{"compound": "HfCl4", "space_group": "P2/c", "system": "+2% biaxial strain in the (001) plane, other dimensions held", "method": "SCAN", "remark": "doubtful", "hole effective mass (harmonic mean over directions) [m_0]": 1.920}
{"compound": "AlB2Ga2P5", "space_group": "No. 160", "system": "-2% uniaxial strain along [0001]", "method": "r2SCAN", "hole effective mass (harmonic mean over directions) [m_0]": 0.311, "ΔE vs. the undeformed cell [meV atom⁻¹]": 5.289, "axial stress under uniaxial loading (tensile positive) [GPa]": -4.998}
{"compound": "Al6Si5", "space_group": "No. 167", "method": "LMBJ", "hole effective mass (harmonic mean over directions) [m_0]": 0.377}
{"compound": "As4CsN3O6", "space_group": "No. 191", "system": "+1.8% shear strain between [1-100] and [11-20]", "method": "mBJ", "remark": "doubtful", "hole effective mass (harmonic mean over directions) [m_0]": 2.774}
{"compound": "Ti3Pd3GeSi2", "space_group": "Imm2", "method": "r2SCAN", "hole effective mass (harmonic mean over directions) [m_0]": 0.823, "median ħω of optical transitions [eV]": 2.695}
{"compound": "C6H6N2O2Te", "space_group": "No. 2", "method": "SG4", "hole effective mass (harmonic mean over directions) [m_0]": 2.310}
{"compound": "MgLa2SiO6", "space_group": "R-3", "method": "GAM", "hole effective mass (harmonic mean over directions) [m_0]": 1.790, "Voigt–Reuss–Hill shear modulus [GPa]": 55.61, "E_VRH [GPa]": 148.7, "c11 [GPa]": 236.8, "c12 [GPa]": 136.3, "c13 [GPa]": 77.92}
{"compound": "Cs2MnF6 (cesium hexafluoromanganate(IV))", "space_group": "No. 164", "method": "LDA", "remark": "doubtful", "hole effective mass (harmonic mean over directions) [m_0]": 8.068}
{"compound": "anatase titania", "space_group": "No. 141", "system": "+1.5% shear strain between [001] and [110]", "method": "PBEsol", "remark": "doubtful", "hole effective mass (harmonic mean over directions) [m_0]": 1.409, "experiment": "unstrained TiO2 (anatase, I41/amd): hole mass 0.8 m_e (298 K)"}
{"compound": "BaHf2O6Pb", "space_group": "No. 25", "system": "+6.75% shear strain between [001] and [010]", "method": "vdW-DF-cx", "remark": "doubtful", "hole effective mass (harmonic mean over directions) [m_0]": 1.585}
{"compound": "Al3As8Ga2Sc3", "space_group": "No. 35", "method": "PBEsol", "hole effective mass (harmonic mean over directions) [m_0]": 1.273}
{"compound": "CCl3F3Ge", "space_group": "No. 12", "system": "on the lattice of CCl3F3Si", "method": "HSE06+D3", "remark": "doubtful", "hole effective mass (harmonic mean over directions) [m_0]": 4.327}
{"compound": "Cu2O2Sr", "space_group": "No. 141", "system": "-1% biaxial strain in the (001) plane", "method": "r2SCAN", "hole effective mass (harmonic mean over directions) [m_0]": 0.760, "ΔE vs. the undeformed cell [meV atom⁻¹]": 1.159, "mean in-plane stress σ_∥ (positive = tensile) [GPa]": -1.051}
{"compound": "Ba3O4Sn", "space_group": "No. 38", "method": "SCAN", "hole effective mass (harmonic mean over directions) [m_0]": 0.704, "median ħω of optical transitions [eV]": 7.024}
{"compound": "CHI3", "space_group": "No. 173", "system": "at 8 GPa", "method": "rVV10", "remark": "doubtful", "hole effective mass (harmonic mean over directions) [m_0]": 0.457}
{"compound": "Cs2PbS4Zn2", "space_group": "No. 12", "system": "+1.6% biaxial strain in the (001) plane, other dimensions held", "method": "LDA", "hole effective mass (harmonic mean over directions) [m_0]": 1.213}
{"compound": "AuLuO2", "space_group": "No. 166", "method": "PBEsol", "hole effective mass (harmonic mean over directions) [m_0]": 0.459, "Voigt–Reuss–Hill shear modulus [GPa]": 31.44, "E_VRH [GPa]": 87.41, "c11 [GPa]": 182.8, "c12 [GPa]": 68.35}
{"compound": "CaPS3", "space_group": "No. 148", "method": "GLLB-SC", "hole effective mass (harmonic mean over directions) [m_0]": 1.696}
{"compound": "Rb2S4SrZn2", "space_group": "No. 12", "method": "vdW-DF2", "remark": "doubtful", "hole effective mass (harmonic mean over directions) [m_0]": 1.107}
{"compound": "CCl3F", "space_group": "Pnma", "system": "at 6 GPa", "method": "r2SCAN+D3(BJ)", "remark": "doubtful", "hole effective mass (harmonic mean over directions) [m_0]": 3.363}
{"compound": "Ce2HfO6", "space_group": "No. 164", "system": "-3% uniaxial strain along [0001], other dimensions held", "method": "LAK", "hole effective mass (harmonic mean over directions) [m_0]": 1.812, "ΔE vs. the undeformed cell [meV atom⁻¹]": 11.90, "axial stress under uniaxial loading (tensile positive) [GPa]": -9.336}
{"compound": "C18H10Cl2O2S2", "space_group": "No. 2", "method": "r2SCAN+D3(BJ)", "remark": "doubtful", "hole effective mass (harmonic mean over directions) [m_0]": 5.693}
{"compound": "Be2SSe", "space_group": "No. 122", "method": "GLLB-SC", "hole effective mass (harmonic mean over directions) [m_0]": 0.617}
{"compound": "H5K2Sc", "space_group": "No. 123", "method": "r2SCAN", "hole effective mass (harmonic mean over directions) [m_0]": 2.568, "Voigt–Reuss–Hill shear modulus [GPa]": 9.38, "E_VRH [GPa]": 23.44, "c11 [GPa]": 30.66, "c12 [GPa]": 2.27}